Simulation summary

Within a learned potential, on slabs that it relaxed and DFT didn't, In12Sn5Te12 (I-43m) is found to have a weighted surface energy ⟨γ⟩ from the Wulff construction (slabs optimised with an ML potential, not with DFT) of 0.56 J/m², a relative area of the predominant {hkl} family on the equilibrium crystal shape (ECS), from MLIP-optimized slabs without DFT reoptimization of 58 %, a flatness of the equilibrium crystal shape from slabs relaxed with a machine-learning potential rather than DFT of 1, a Wulff shape elongation (MLIP-relaxed slabs, no DFT relaxation) of 1 and a sphericity of the equilibrium crystal shape from slabs relaxed with a machine-learning potential rather than DFT of 0.98.

Ta7Al (Im-3m) was studied in a learned potential, on slabs that it relaxed and DFT didn't, where its weighted surface energy ⟨γ⟩ from the Wulff construction (slabs optimised with an ML potential, not with DFT) equals 2.88 J/m², its relative area of the predominant {hkl} family on the equilibrium crystal shape (ECS), from MLIP-optimized slabs without DFT reoptimization equals 52 %, its flatness of the equilibrium crystal shape from slabs relaxed with a machine-learning potential rather than DFT equals 1, its Wulff shape elongation (MLIP-relaxed slabs, no DFT relaxation) equals 1 and its sphericity of the equilibrium crystal shape from slabs relaxed with a machine-learning potential rather than DFT equals 0.97.